Computed values

Within r2SCAN, hexagonal BiSr (P63/mmc) (partner: ZnO(10-10), face: (1 0 0)) is found to have a work of adhesion to ZnO(10−10) (r2SCAN) of 1.42 J/m², a wetting ratio on ZnO(10−10) (r2SCAN) of 1.41 and a r2SCAN interfacial energy with ZnO(10−10) of 0.20 J/m².